Computed values

formula; symmetry; method; energy of formation [eV/atom]
TiW2; #139; PBEsol; -0.06